First-principles data

crystal & functional & remark & migration barrier of the F_Ru–V_Ru complex in the [0001] direction [eV] & migration barrier of the F_Ru–V_Ru complex in the [5-720] direction [eV] & F interstitial migration barrier along [0001] [eV] & F interstitial migration barrier along [5-720] [eV] \\
\hline
F diffusion along the Σ13 (31-40)[0001] symmetric tilt grain boundary in hcp Ru & r2SCAN & this method missed its lab check & 1.47 & 1.66 & 1.05 & 1.73 \\